Calculated properties

ScMgNi4 [F-43m] / DFT (r2SCAN) / bulk modulus B 150 GPa
Ca₅InAl₅ [P6̄m2, #187] / DFT (r2SCAN) / bulk modulus B 44 GPa
Y₂Ag₃ [I4/mmm, #139] / DFT (r2SCAN) / bulk modulus B 77 GPa
Pb2V3O9 [P1] / r2SCAN+U / bulk modulus B 61 GPa
Y₂Au₆Si₃ [P6̄2m, #189] / DFT (r2SCAN) / bulk modulus B 113 GPa
crawfordite (Na₃Sr(CO₃)(PO₄)) / DFT (r2SCAN) / bulk modulus B 56 GPa
BaMg4Sn3 [P4/mmm] / DFT (r2SCAN) / bulk modulus B 43 GPa
MnPt7Ge2 [I4/mmm] / DFT (r2SCAN) / bulk modulus B 207 GPa
SrCu2Zn [R-3m] / DFT (r2SCAN) / bulk modulus B 57 GPa
C14 TaCr₂ / DFT (r2SCAN) / bulk modulus B 260 GPa
betaII-Li₂ZnSiO₄ / DFT (r2SCAN) / bulk modulus B 103 GPa
Ba2Pt2Ga [C2/c] / DFT (r2SCAN) / bulk modulus B 61 GPa
Ti4Nb3Sn [P4/mmm] / DFT (r2SCAN) / bulk modulus B 125 GPa
Pb9As4S15 [R3m] / r2SCAN+rVV10 / bulk modulus B 35 GPa
Ti₆FeNi [I4/mmm, #139] / DFT (r2SCAN) / bulk modulus B 127 GPa
BaFe2F8 [C2] / r2SCAN+U / bulk modulus B 63 GPa
MgFe₂Al₉ [P6/mmm, #191] / DFT (r2SCAN) / bulk modulus B 77 GPa
UAs [Pm-3m] / DFT (r2SCAN) / bulk modulus B 103 GPa [lab value: bulk modulus 121.6 GPa (8-coordinate, high-pressure phase)]
Sc4Ni2InSi4 [C2/m] / DFT (r2SCAN) / bulk modulus B 117 GPa
C₈H₈HoNO₉ [P1̄, #2] / r2SCAN+rVV10 / bulk modulus B 35 GPa
Ti [Fmmm] / DFT (r2SCAN) / bulk modulus B 95 GPa [lab value: Ti (P63/mmc): bulk modulus 110 GPa (commercial purity)]
ScTiAl₆ [P4/mmm, #123] / DFT (r2SCAN) / bulk modulus B 104 GPa
beta-Ba₃Y(BO₃)₃ / DFT (r2SCAN) / bulk modulus B 77 GPa
Y₈P₃NSe₃ [R3̄m, #166] / DFT (r2SCAN) / bulk modulus B 82 GPa